Calculated properties

perovskite SrTiO3 with 1 Zn for Ti and 2 Nb for Ti in 8 formula units, lowest arrangement found, stress-free, space group P1, pseudocubic axes a ≤ b ≤ c by r²SCAN+rVV10 (remark: not checked against measurements; functionals give different space groups; the cell is polar, so this may be a frozen ferroelectric's response; omits the quantum motion that keeps real SrTiO3 non-polar; includes local shifts around the defects) → ionic polarization from formal charges 6.8 μC/cm²